Simulation summary

MgCu2 Laves phase
functional: OFR2
longitudinal elastic wave velocity: 5.18 km s⁻¹
shear-wave speed: 2.65 km s⁻¹
Debye temperature (ΘD): 368 K
experiment: Debye temperature = 332 K (C15)